An O atom (neighbours Ga at 1.81 Å (which has 4 O), In at 2.14 Å (5 O), In at 2.60 Å (6 O); 2.55 Å from the defect) at interstitial H (charge -1; as H on metal; nearest metals Ga at 1.6 Å, In at 2.1 Å, In at 2.7 Å, Zn at 3.3 Å and In at 3.4 Å) in amorphous InGaZnO4 was studied in r²SCAN ΔSCF (remark: not checked against measurements; a learned potential made the glass; usually not the lowest form at this charge; without the cell's charged background, about 0.2 eV higher per unit of positive charge), where its O 1s core-level shift (CLS) from the mean O binding energy in the pristine film equals -0.87 eV.